Calculations on the gas-phase reaction SiMe3(NEtMe) → SiMe3(NHMe) + C2H4 with CCSD(T)//PBE0-D3(BJ) (remark: not checked against measurements) yield a one-step enthalpy of the transition state relative to the reactants at 298 K of 274.7 kJ mol⁻¹.

With PBE0-D3(BJ)//ωB97X-D3(BJ), we obtain for the gas-phase silylation reaction RhH(CO)₄ + SiH₄ → Rh(SiH₃)(CO)₄ + H₂ (remark: not checked against measurements) an activation enthalpy at 298 K relative to the separated reactants on the singlet surface of 196.9 kJ mol⁻¹.

Calculations on the gas-phase reaction GaH2(SMe) → GaH + MeSH with ωB97M-V//PBE0-D3(BJ) (remark: not checked against measurements) yield a one-step enthalpy of the transition state relative to the reactants at 298 K of 227.3 kJ mol⁻¹, a ΔG^‡ for one step at 298 K, 1 bar of 227 kJ mol⁻¹, a ΔG^‡ for one step at 500 K, 1 bar of 227 kJ mol⁻¹ and a ΔG^‡ for one step at 700 K, 1 bar of 227 kJ mol⁻¹.

With CCSD(T)//PBE0-D3(BJ), we obtain for the gas-phase reaction BH2(NHMe) → BH3 + HN=CH2 (remark: not checked against measurements; the saddle lies below the separated products) a one-step enthalpy of the transition state relative to the reactants at 298 K of 239.1 kJ mol⁻¹.

With PW6B95-D3(BJ)//ωB97X-D3(BJ), we obtain for the gas-phase reaction MoO2Br2 + cyclo[OSiH2OSiH2OSiH2OSiH2] → MoO2(OSiH2OSiH2OSiH2OSiH2Br)Br (second reactant: a molecular model of a siloxane ring of four Si; surface modeled: silica) (remark: not checked against measurements) an activation enthalpy at 298 K relative to the separated reactants on the singlet surface of 81.0 kJ mol⁻¹.

Calculations on the gas-phase reaction S(NEt2)2 → S(NHEt)(NEt2) + C2H4 with r2SCAN-D4//PBE0-D3(BJ) (remark: not checked against measurements) yield a one-step enthalpy of the transition state relative to the reactants at 298 K of 259.9 kJ mol⁻¹.

With PBE0-D3(BJ), we obtain for the gas-phase reaction V(NiPr2)4 → VH(NiPr2)3 + iPrN=CMe2 (remark: not checked against measurements) a one-step enthalpy of the transition state relative to the reactants at 298 K of 202.0 kJ mol⁻¹ and an entropy change from reactants to transition state at 298 K and 1 bar, one step of -8 J/(mol K).

Calculations on the gas-phase reaction AsH2(tBu) + NH3 → AsH2(NH2) + isobutane with CCSD(T)//PBE0-D3(BJ) (remark: not checked against measurements; the barrier from the reactants' complex may be much higher) yield a single-step enthalpy of the transition state relative to separated reactants at 298 K of 273.9 kJ mol⁻¹.